Calculations on Mg on B's site next to Mg on B's site in BN (space group F-43m) (charge -1, spin 1/2, about C2v symmetry, nucleus: B with 4 N at 1.51 to 1.58 Å, 2.95 Å from the atom with the most spin, mean of 4 alike) with r²SCAN on HSE06 geometries (remark: in a test radical the isotropic part was over 25% off the all-electron value) yield an isotropic component of the boron-11 hyperfine interaction of -5.70 MHz and a ¹¹B anisotropic hyperfine constant b (A∥ = a + 2b) of 0.58 MHz.